DFT results

MgZrIrIn (space group F-43m)
functional: DFT (LDA)
m_h* (harmonic average over directions): 0.551 m0
VRH shear modulus G: 57.31 GPa
Hill-averaged Young's modulus: 153.2 GPa
stiffness matrix element C11: 186.1 GPa
stiffness matrix element C12: 140.8 GPa